Calculated properties

mercury zinc sulfide (HgZn₅S₆) [Pm]; DFT-PBEsol; harmonic mean of the directional hole effective masses 0.368 m_e